Calculated properties

Calculations on InSb (F-43m) with Ga on 3.12% of the In sites (4.5×10²⁰ cm⁻³) (periodic array of neutral dopants, at the undoped r2SCAN+rVV10 lattice, site symmetry -43m) with r²SCAN (remark: not checked against measurements) yield a mean radius R1 of the first coordination shell of Ga of 2.684 Å, a displacement of the Ga atom from its ideal lattice site of 0.00 Å and an average nearest-neighbor distance of the replaced atom in the undoped crystal of 2.824 Å.